First-principles data

Task: estimate the r²SCAN result for ScPd2Bi (Fm-3m).
Answer: net magnetic moment 0.00 μB per atom

Task: estimate the r²SCAN result for the (103) surface of K3W2Co4As6 (Immm).
Answer: surface energy 0.65 J/m²

Q: What does PBE give for TiN-gated GaN with a 10-monolayer nitride barrier (layer sequence 9×Al, 1×Ga) and In in channel monolayer 4 at strain ε = +0.3% (remark: planes in order from the GaN)?
A: The sheet density is 22.4 10¹²/cm², the mean barrier height is 1.76 eV, the least buckling of a nitride plane is 0.57 Å, the depth of the electron gas is 7.86 Å and the subband splitting is 0.974 eV.

Task: estimate the PBEsol result for Ru: the Ru(0001) surface with 1 B and 2 C added, structure 36ab89.
Answer: energy from the start -1.20 eV

Task: estimate the r²SCAN result for SrTh3Au2 (P4/mmm).
Answer: net magnetic moment 0.00 μB per atom

Q: What does r2SCAN+rVV10 give for SrThIr (Cmcm)?
A: The formation energy is -0.58 eV per atom.

Measurements on TaS2 (hexagonal) find a formation enthalpy of -354 kJ/mol (298 K).
Q: What does rev-vdW-DF2 give for 3R-TaS2?
A: The formation energy is -1.13 eV per atom.

Q: What does HSE give for NiPdO4 (P21/c)?
A: The calculated least direct gap is 1.05 eV.

Q: What does r2SCAN+rVV10 give for ThTe2 (P4/nmm) (nonmagnetic calculation)?
A: The formation energy is -1.31 eV per atom.

Task: estimate the r2SCAN, harmonic result for BaNb2O3(PO4)2 (R32).
Answer: lowest optical phonon at Γ (negative if imaginary) by r2SCAN 64 cm⁻¹, highest phonon at Γ without the LO shift by r2SCAN 1189 cm⁻¹, lowest phonon among the waves that double the cell (negative if imaginary) by r2SCAN 43 cm⁻¹, most imaginary phonon (negative, or 0 if there is none) by r2SCAN 0 cm⁻¹, top of the phonon spectrum by r2SCAN 1191 cm⁻¹ and mean phonon frequency by r2SCAN 443 cm⁻¹

Q: What does PBE segregation energy in McLean's isotherm give for Ag with 0.14% Sn, 25 nm grains and Σ5(310) boundaries?
A: The solute left in the grains is 0.100 at%.

Task: estimate the r2SCAN+rVV10 result for Ag2ICl (R-3m).
Answer: formation energy -0.45 eV per atom

Task: estimate the r2SCAN+rVV10 result for a (001) slab of Pb(AsF6)F3 (P-1).
Answer: semilocal electron affinity 9.11 eV and semilocal ionisation energy 10.90 eV

Q: What does GGA-PBEsol give for CN-terminated Si-face 3C-SiC(111) under +1% strain?
A: The grafting energy is 0.302 eV per site.

Task: estimate the GGA-PBE result for Zr2Sn2C (R-3m).
Answer: calculated band gap 0.00 eV

Q: What does r2SCAN+rVV10 give for Ce(NH2)N (P21) (nonmagnetic calculation)?
A: The density is 5.57 g/cm³ and the cohesive energy is 4.64 eV/atom.